Calculated properties

antifluorite magnesium germanide, point defect Ta_Mg, 1 in 32; optB88-vdW (remark: doubtful: the moment doesn't fit the electron count, so bands are partly filled on this k-mesh); net spin magnetic moment per cell: 1.308 μB; maximum atom-resolved spin moment: 0.502 μB
(100) Li2HgHF6 surface (C2/m), 11.2 Å film; r²SCAN+SOC; VBM depth below vacuum: 7.9 eV
LaY2Ni4Zn2 (C2/m), point defect Ti_Y, 1 in 8; r²SCAN+SOC; average DOS within approximately ±0.4 eV of the Fermi level: 0.692 states/eV per atom
Ra2CaBi2 (Cc), point defect Sr_Ra (5-fold site), 1 in 12; HSE06 hybrid DFT (remark: doubtful: it includes the strain energy of another functional's geometry); energy of substitution: 0.2 eV